DFT results

DFT (PBEsol) run on MnPd2 in Pnma, ε_biax = -1% in the (001) plane finished: longest distance from Mn to its first shell of neighbours = 2.810 Å, strain normal to the (001) plane = 0.822 %
DFT (PBE) run on Mn3Ni3Sn2 in Pm, -1.2% uniaxial strain along [100] finished: longest distance from Mn to its first shell of neighbours = 2.965 Å, mean transverse strain = 0.351 %
DFT (PBEsol) run on MnCoSb4 in P2/m, uniaxial strain ε = -1% along [100] finished: longest distance from Mn to its first shell of neighbours = 2.605 Å, mean transverse strain = 0.485 %
DFT (PBEsol) run on Na3MnCPO7 in P21/m, uniaxial strain ε = -0.8% along [010] finished: longest distance from Mn to its first shell of neighbours = 2.385 Å, mean transverse strain = 0.188 %